{"formula": "Ru(0001) surface with a 1/4 ML p(2×2) oxygen adlayer in hcp hollow sites", "case": "surface Ru atom (bonded to O and 9 Ru, and to Cl of the adsorbate; 1.1 Å below the adsorbate-free surface's top heavy atom; one of 4 alike) beside reacted PCl3 (split into ClP (on O and Ru) and 2 × Cl (on Ru)), adsorption density 0.99 nm⁻²", "xc": "RPBE ΔSCF on r²SCAN+rVV10 geometries", "remark": "its lab check passed, but had no case like this; other products may be lower", "core-level Ru 3d5/2 binding energy (from the Fermi level, calibrated to one measured line) [eV]": 280.11, "core-level Ru 3d5/2 binding-energy shift (relative to the substrate's own line) [eV]": 0.12}